{"formula": "rhombohedral LaAlO3", "sg": "R-3c", "case": "vacancy of La next to interstitial H, charge -2, C2 symmetry", "xc": "PBEsol at r2SCAN's lattice", "bond length H-O (at the defect) [Å]": 0.982}